Calculated properties

SrCdHf2O6 in Fm-3m, No. 225 was studied in PBE (remark: doubtful: it includes the strain energy of another functional's geometry), where its formation energy equals -2.72 eV per atom.
A 2D sheet of SbVSe4 was studied in PBE (remark: not the ground state; doubtful), where its mean distance to the nearest neighbour equals 2.569 Å.